With PET-OMat-S (machine-learned potential), we obtain for Ta8Ni3Pt [I4122] a ΔEf of -0.29 eV per atom. With GGA-PBEsol, we obtain for rhombohedral CoRu7 [R-3m] (remark: without LO-TO splitting) a highest-frequency Γ mode without LO–TO splitting of 299 cm-1. With TASK, we obtain for Ni2GeO4 [Fd-3m] (at 2.5 GPa) a highest spin magnetic moment among all atomic sites of 1.718 Bohr magnetons. Measurements on Ni2GeO4 (cubic, Fd-3m) at ambient pressure find an ordered moment of 2.2 μB (for Ni, 4.2 K). With r²SCAN, we obtain for rhombohedral Sr2SiGeH12 [R-3m] (+2.4% biaxial (0001) strain at constant perpendicular cell length) an elastic strain energy of 2.783 meV/atom and a mean in-plane normal stress in the tension-positive convention of 2.047 GPa. With DFT-LDA, we obtain for rock-salt YTe [Fm-3m] (remark: without LO-TO splitting) a highest-frequency Γ mode without LO–TO splitting of 183 cm-1. Calculations on Li2CdTl [F-43m] with PET-OMAD-S (machine-learned potential) yield an average volume per atom of 19.1 Å³ per atom. With MVS, we obtain for trigonal CdSnS2 [P-3m1] a directional harmonic mean hole mass ⟨1/mh*⟩⁻¹ of 0.523 m0. With HSE, we obtain for CoPt7 [Fm-3m] a spin polarization around the Fermi energy of -13.02 % and a highest spin magnetic moment among all atomic sites of 2.518 Bohr magnetons. With DFT-LDA, we obtain for tetragonal Pt5Ni3Si4 [I-42m] (I-42m chemical order, 75% hetero-pairs) an average volume per atom of 13.9 Å³ per atom. With MACE-MPA-0 (machine-learned potential), we obtain for orthorhombic Sn2Pd3Co5Sr4Ge6 [Fmm2] an average volume per atom of 19.2 Å³ per atom. Calculations on tetragonal CoPt6Si7 [P4/mmm] with HSE yield a DOS within ~0.4 eV of EF of 0.283 states/eV per atom. With HSE, we obtain for monoclinic Sn5Si4C3 [Pm] (remark: doubtful: it includes the strain energy of another functional's geometry) a ΔEf of 0.55 eV per atom.